luzonite-type Ga0.75Al0.25As, antisite arsenic on the aluminum sublattice; DFT-HSE06; emission FWHM at 300 K for electron capture in charge state +2: 0.23 eV
Co2Ir (space group Cm), (100) surface, ending in Co over Ir and, on the other side, ending in Ir over Co; DFT-r2SCAN; average surface energy: 2.61 J/m^2; average of the principal surface stresses (mean of both faces, tension positive): 2.7 N/m